AuPd2 (space group Fm-3m) by hybrid DFT (HSE06) => computed band gap 0.00 eV
V2Ru3In (space group P4/mmm, no. 123) by DFT (r2SCAN) => ρ 9.947 g/cm^3, average nearest-neighbor distance ⟨dNN⟩ 2.590 Å, lattice parameter a 3.005 Å, c 9.614 Å, ⟨d⟩ from the In site to its 14 NNs 2.972 Å
TaW2N3 (space group P4/mmm, no. 123) by MACE-MPA-0 (machine-learned potential) => softest optical mode frequency at q = 0 (negative if unstable) -56.21 cm-1
TiSnPtS6 (space group R3, no. 146), external pressure of 4 GPa by SCAN+rVV10 => mean atomic volume 19.0 Å3/atom
NiCrF6 (space group R-3, no. 148), in the NiMoF6 lattice by r2SCAN+rVV10 => net magnetization 0.00 μB/atom
Sn4SSeTe2 (space group Pm, no. 6) by r2SCAN+rVV10 => mean atomic volume 29.4 Å3/atom
Ba2Co2OSe2F2 (space group I4/mmm, no. 139) by hybrid DFT (HSE06) (remark: without LO-TO splitting) => highest Γ-point phonon frequency 372 cm-1
Ir2FeNi (space group I-4m2, no. 119) by r2SCAN+rVV10 => density of states N(E) averaged over approximately EF ± 0.2 eV 0.830 states/eV per atom, average Fermi velocity 2.781 10⁵ m/s, spin polarization near the Fermi level 3.08 %, max. atomic spin moment ms 3.137 μ_B
Ga6PSb5 (space group Pmm2, no. 25) by DFT (r2SCAN) => computed minimum vertical band gap 0.298 eV
Cd4Zn4S5Se3 (space group P3m1) by hybrid DFT (HSE06) => computed band gap 1.60 eV
CaPdAgSi2 (space group I-4m2, no. 119) by DFT-PBEsol => electron-phonon resistivity at 300 K 15.2 μΩ cm
CsRbH2Cl4 (space group I422, no. 97) by PBEsol+D3(BJ) => mean atomic volume 25.2 Å3/atom